{"compound": "Lu2WO6", "space_group": "P2/c, monoclinic", "system": "neutral V_W defect, tungsten chemical potential at its upper limit", "method": "r²SCAN", "unrelaxed formation energy [eV]": 18.83, "change of net moment [μB]": 0.0}
{"compound": "Fe5B2P", "space_group": "I4/mcm", "system": "neutral B vacancy, B-rich", "method": "r²SCAN", "unrelaxed formation energy [eV]": 1.20, "change of net moment [μB]": 1.1}